DFT results

Q: What does HSE06 give for C$_{12}$H$_{10}$CoN$_{6}$O$_{6}$ (space group P2$_{1}$/c, No. 14)?
A: The calculated layer band gap is 3.89 eV.

Q: What does HSE06 give for H$_{6}$Na$_{2}$O$_{6}$Pt (space group P$\bar{3}$, No. 147)?
A: The calculated layer band gap is 5.02 eV.